Within a thermal average over PBEsol's bands (fitted to HSE06's, with spin-orbit coupling), tolovkite (IrSbS) (space group #198) is found to have a HSE06 hole conductivity mass m*_cond of 0.462 mₑ.
Within r²SCAN, Rb2Ag2Zn (space group #71) is found to have a formation energy from the elements of 0.08 eV/atom.
Y6SbP4 (space group #63) was studied in r2SCAN, for the best-conducting or the mean polarisation (remark: above a zero of ε1 at 0.99 eV that is too damped to count), where its Epl of the lowest plasmon mode (best-conducting or average polarization) equals 15.93 eV.
Within r²SCAN, the (010) surface of YFe5Ga7 (space group Imm2) is found to have an E_surf of 1.40 J m⁻².